DFT results

- monoclinic HfO8Ti2Zr in Cm, uniaxial strain ∥ [010]: -2%: r2SCAN lattice constant a 12.82 Å, lattice constant b 3.792 Å, lattice constant c 6.801 Å, density 5.195 g/cm³, mean distance to the nearest neighbour 1.898 Å, shortest distance from Ti to its first shell of neighbours 1.749 Å
- tetragonal ordered AlAs0.25Sb0.75 in I-42m, (001) biaxial strain, ε = +1.2%: PBEsol volume 28 Å³ per atom
- tetragonal ordered ZnSe0.5S0.5 in P-4m2, (001) biaxial strain, ε = -1%: HSE06 calculated smallest direct gap 2.497 eV
- Ge3Si in P3m1: GFN1-xTB (tight binding) volume 24 Å³ per atom
- hexagonal ordered NaMg0.5Cd0.5 in P6_3/mmc: LDA energy of formation 0.0 eV per atom
- BaSrZr2O6 in I-42m: revPBE calculated band gap 3.6 eV
- tetragonal ordered Hf0.5Zr0.5O2 in P-4m2, +1.6% (001) biaxial strain, out-of-plane dimension fixed: PBE (remark: doubtful) hole mass (harmonic mean over directions) 1.473 m_e
- wurtzite gallium mononitride in P6_3mc: GW (G0W0@PBEsol) calculated band gap 3.2 eV [expt.: band gap 3.39 eV (bulk)]
- Cd4Hg2SSe5 in P3m1: PBE+D3(BJ) energy of formation -0.4 eV per atom
- cubic Ca2O6SnTi in Fm-3m: AM05 energy of formation -2.6 eV per atom
- rhombohedral Ga2InP3 in R3, under 4.5 GPa pressure: revPBE calculated band gap 1.1 eV
- InAlBi2 in Amm2: r2SCAN volume 28 Å³ per atom
- SnC2O6 in C222: r2SCAN (remark: doubtful: it includes the strain energy of another functional's geometry) energy of formation -0.9 eV per atom
- orthorhombic GeO8SiSn2 in Pmmm, (100) biaxial strain, ε = -1%: r2SCAN volume 10 Å³ per atom
- HgZnS2 in P3m1: LDA volume 22 Å³ per atom
- rhombohedral C2HfN3Nb4 in R3m, under 8 GPa pressure: PBEsol change in volume -2.429 %